DFT results

RuGa12 (Im-3m) | isotropic Eliashberg theory in r²SCAN | superconducting critical temperature T$_{c}$ (isotropic Migdal–Eliashberg, r2SCAN, with any spin–orbit coupling correction) 0.4 K
Dy$_{3}$CS$_{2}$ (Immm, no. 71) | DFT-r2SCAN | intrinsic London penetration depth from r²SCAN, with any correction for spin-orbit coupling 53 nm | ξ$_{0}$ (clean limit, r2SCAN + any SOC correction) 2593 nm | twice the first moment of the Eliashberg function α²F(ω) 278 meV² | logarithmic average phonon frequency ω$_{log}$ in r2SCAN, including any spin-orbit correction 16.9 meV
Tl$_{5}$CdY$_{6}$ (1 3 2) surface (Cmmm, no. 65) | DFT-r2SCAN | E$_{surf}$ 0.87 J/m2
Al$_{3}$CuAs$_{2}$Se$_{2}$ (P$\bar{4}$m2, no. 115) | DD-r²SCANH with spin-orbit coupling | calculated band gap E$_{g}$ 2.14 eV
GaMgAgSe$_{3}$ (C222, no. 21) | r²SCAN+rVV10 | bulk elastic modulus 57 GPa
Ga$_{2}$SeS (P$\bar{6}$m2, no. 187), bands: hse06, direction: fastest, kelvin: 300, field: 20, length: 50, mass: 0.27 | ensemble Monte Carlo (on r²SCAN's valleys corrected by HSE06, with an input set by hand) (remark: with an input chosen by hand) | electron v$_{d}$,max 0.95 10⁷ cm/s | field E at which electron v$_{d}$ reaches 90% of v$_{max}$ 72 kV/cm | relative decrease in electron velocity between the peak-velocity field and twice that field 16 % | electron v$_{d}$ (20 kV/cm) 0.339 10⁷ cm/s | mean electron energy ⟨E⟩ (F = 20 kV/cm) 0.043 eV | electron v$_{avg}$ from x = 0 to 50 nm under an applied field of 20 kV/cm 0.30 10⁷ cm/s
NbBa$_{2}$O$_{4}$ (I4/mmm, no. 139) | r²SCAN, from the Fermi surface | average plasma frequency 2.75 eV
Sn$_{7}$Ni$_{2}$Ca$_{3}$ (Cmmm, no. 65), element: Sn | r²SCAN+rVV10 | range of ¹¹⁹Sn Mössbauer isomer shifts across sites 0.56 mm/s | ΔE$_{Q}$(¹¹⁹Sn) 1.71 mm/s
NiAs-type TiSb (P63/mmc), (10-10) surface | DFT-r2SCAN | E$_{surf}$ 1.11 J/m2
HgMgGe$_{2}$P$_{4}$ (I$\bar{4}$, no. 82) | r²SCANh | static ε$_{r}$ 12.6
CoFeB$_{2}$ (P2$_{1}$/m, no. 11), double counting: fixed, bands: r2scan, kelvin: 600 | r²SCAN+DMFT at 600 K with a fixed double counting, paramagnetic, with an assumed rate for phonons (remark: with mostly assumed scattering) | ρ$_{DMFT}$(600 K) 121 μΩ-cm
Mg2HgCdTe4 (I-42m) | r²SCAN+rVV10 | mass density 5.30 g/cc | signed distance to the hull of all other phases (positive above) 8 meV per atom | E$_{coh}$ 2.62 eV per atom